Computed values

tetragonal BCu2GaS4 (I-4), gap: HSE06, wavelength: 589, thickness: 500 by r²SCAN with independent particles and HSE06's gap, at 589 nm => refractive index n at 589 nm (below the direct band gap) 2.77, birefringence at 589 nm (if below the direct band gap) 0.010
spinel ZnIn2O4 (Fd-3m), gap: HSE06, wavelength: 589, thickness: 500 by r²SCAN with independent particles and HSE06's gap, at 589 nm => refractive index n at 589 nm (below the direct band gap) 2.001, birefringence at 589 nm (if below the direct band gap) 0.000
pseudobrookite CoO5Ti2, gap: HSE06, wavelength: 589, thickness: 500 by r²SCAN+U with independent particles and HSE06's gap, at 589 nm => refractive index n at 589 nm (below the direct band gap) 2.30, birefringence at 589 nm (if below the direct band gap) 0.132
hexagonal GaInSe3 (P61), gap: own, wavelength: 589, thickness: 500 by r²SCAN with independent particles and r²SCANh's gap, at 589 nm => refractive index n at 589 nm (below the direct band gap) 2.781, birefringence at 589 nm (if below the direct band gap) 0.049
tetragonal Al2O6Sr3 (I4/mmm), gap: HSE06, wavelength: 589, thickness: 500 by r²SCAN with independent particles and HSE06's gap, at 589 nm => refractive index n at 589 nm (below the direct band gap) 1.82, birefringence at 589 nm (if below the direct band gap) 0.026
RbLiBeTe2 (Cmme), gap: HSE06, wavelength: 589, thickness: 500 by r²SCAN+rVV10 with independent particles and HSE06's gap, at 589 nm => refractive index n at 589 nm (below the direct band gap) 2.39, birefringence at 589 nm (if below the direct band gap) 0.082
4H-SZn, gap: G0W0, wavelength: 589, thickness: 500 by r²SCAN with independent particles and G0W0's gap, at 589 nm => refractive index n at 589 nm (below the direct band gap) 2.32, birefringence at 589 nm (if below the direct band gap) 0.009
triclinic O12Y4Zr3 (P-1), gap: HSE06, wavelength: 589, thickness: 500 by r²SCAN with independent particles and HSE06's gap, at 589 nm => refractive index n at 589 nm (below the direct band gap) 2.02, birefringence at 589 nm (if below the direct band gap) 0.047
scheelite SrWO4 (I41/a), gap: HSE06, wavelength: 589, thickness: 500 by r²SCAN with independent particles and HSE06's gap, at 589 nm => refractive index n at 589 nm (below the direct band gap) 1.94, birefringence at 589 nm (if below the direct band gap) 0.032
rhombohedral Al2BaO7Sb2 (R32), gap: HSE06, wavelength: 589, thickness: 500 by r²SCAN with independent particles and HSE06's gap, at 589 nm => refractive index n at 589 nm (below the direct band gap) 1.85, birefringence at 589 nm (if below the direct band gap) 0.101
α-MnMoO4 (C2/m), gap: own, wavelength: 589, thickness: 30 by r²SCAN+U with independent particles and r²SCAN+U's gap, at 589 nm => refractive index n at 589 nm (below the direct band gap) 2.29, birefringence at 589 nm (if below the direct band gap) 0.091
spinel Na2O4W, gap: HSE06, wavelength: 589, thickness: 500 by r²SCAN with independent particles and HSE06's gap, at 589 nm => refractive index n at 589 nm (below the direct band gap) 1.822, birefringence at 589 nm (if below the direct band gap) 0.000
BaSnGe3O9 (P-6c2), gap: HSE06, wavelength: 589, thickness: 500 by r²SCAN with independent particles and HSE06's gap, at 589 nm => refractive index n at 589 nm (below the direct band gap) 1.719, birefringence at 589 nm (if below the direct band gap) 0.003